ωB97X-V run on the transition state of the gas-phase ligand exchange WHCl4 + SiH4 → WH2Cl3 + SiH3Cl, doublet path finished: r(W–Cl) for the bond being broken = 2.48 angstrom, Mayer bond order of the breaking W–Cl bond = 0.59, r(Si–H) for the bond being broken = 1.80 angstrom, Mayer bond order of the breaking Si–H bond = 0.33, distance between the W and H atoms of the bond being made = 1.74 angstrom, Mayer bond order of the incipient W···H bond = 0.58
ωB97X-D3(BJ) run on gas-phase ligand-exchange reaction WOF₄ + SiCl(CH₃)₃ → WOClF₃ + SiF(CH₃)₃ finished: interatomic distance R(W-Cl) of the newly created bond in the first product = 2.27 angstrom, Mayer bond index for the W-Cl bond formed in the first product = 1.13, Hirshfeld atomic charge of tungsten in product 1 = 0.92 e, Si-F distance (new bond, second product) = 1.62 angstrom, Mayer bond order of the second product's new silicon–fluorine bond = 1.07, net charge on Si in the second product from Hirshfeld population analysis = 0.45 e
ωB97X-V run on transition state for the gas-phase protolysis reaction WCl₆ + H₂O₂ → W(OOH)Cl₅ + HCl, singlet-state reaction finished: r(W–Cl) for the bond being broken = 2.99 angstrom, Mayer bond order of the breaking W–Cl bond = 0.45, r(H–O) for the bond being broken = 1.28 angstrom, Mayer bond order of the breaking H–O bond = 0.33, distance between the W and O atoms of the bond being made = 2.12 angstrom, Mayer bond order of the incipient W···O bond = 0.70
ωB97X-D3(BJ) run on the gas-phase protolysis WCl4I + HI → WCl3I2 + HCl finished: length of the first reactant's tungsten–chlorine bond undergoing reaction = 2.30 angstrom, Mayer bond order of the first reactant's reacting tungsten–chlorine bond = 1.10, W Hirshfeld charge (first reactant) = 0.45 e, reacting H-I bond distance in reactant 2 = 1.61 angstrom, second-reactant Mayer bond order for the H–I bond that undergoes reaction = 0.99
ωB97X-D3(BJ) run on gas-phase ligand-exchange reaction WOCl₄ + Ga(CH₃)₃ → WO(CH₃)Cl₃ + Ga(CH₃)₂Cl finished: length of the first reactant's tungsten–chlorine bond undergoing reaction = 2.28 angstrom, Mayer bond order of the first reactant's reacting tungsten–chlorine bond = 1.10, W Hirshfeld charge (first reactant) = 0.69 e, reacting Ga-C bond distance in reactant 2 = 1.97 angstrom, second-reactant Mayer bond order for the Ga–C bond that undergoes reaction = 1.03, Ga Hirshfeld charge (reactant 2) = 0.52 e